compound	space group	case	method	remark	result
ordered Sn0.25Ge0.75O2	C2/m, monoclinic	+2% [100] uniaxial strain, lateral dimensions fixed	HSE06@PBE	-	calculated minimum direct band gap 2.924 eV
Au2NiSn	R3m	-	HSE12+SOC	-	DOS within ~0.2 eV of E_F 0.344 states/eV per atom; average band velocity magnitude at E_F 9.254 10⁵ m/s
HfTa4W5	P4/mmm, tetragonal	[100]–[001] shear strain: +3.6%	r2SCAN+rVV10	-	calculated E_gap 0.00 eV
P4SeO7	P-1, triclinic	at a pressure of 2 GPa	TASK	doubtful	orientationally averaged effective hole mass (harmonic average) 2.285 mₑ
MgMnGe	P4/nmm, tetragonal	-	DFT (r2SCAN)	doubtful; without LO-TO splitting	top zone-centre optical mode 255 cm-1
ordered Mo0.125W0.875	P4/mmm, tetragonal	-	TPSS	-	calculated E_gap 0.00 eV
MnRhNiGa	Pmmm, orthorhombic	-	DFT-LDA	-	magnetic moment 1.08 μ_B/atom
C14H10B2Cl4O4	P-1	-	vdW-DF3-opt2	doubtful	m_e* 3.16 mₑ
Pt7Al	Fm-3m, cubic	-	DFT-LDA	doubtful: it includes the strain energy of another functional's geometry	formation enthalpy -0.34 eV/atom
Cu4ScInAl2S4Se4	C2, monoclinic	-	DFT (r2SCAN)	-	lattice constant a 7.860 angstrom; unit-cell parameter b 11.15 angstrom; cell length c 7.755 angstrom; density ρ 4.457 g/cm3; mean nearest-neighbor separation 2.336 angstrom; lattice parameter β (conventional cell) 90.82 deg
C7H12Cl6N6O6	C2, monoclinic	at a pressure of 3 GPa	HSE06+D3(BJ)	-	calculated minimum direct band gap 5.368 eV
ScNi3Ga2	P63/mmc	-	hybrid DFT (HSE06)	-	frequency of the lowest Γ-point optical mode (negative values denote imaginary frequencies) 78.77 cm-1